First-principles data

Formula & Symmetry & Case & Functional & D(E) averaged from about 0.2 eV below to about 0.2 eV above E$_{F}$ [states/eV per atom] \\
\hline
211 MAX phase Ti$_{2}$AlC & - & +2% uniaxial strain along [0001] & LDA & 0.366 \\
eta-AuSn$_{4}$ & Ccce, orthorhombic & - & PBEsol+D3(BJ) & 0.448 \\